Compound	Symmetry	Method	Volume per atom [A^3/atom]
MgSc2O4	I4/mmm	rigid-ion Morse (force field)	11.6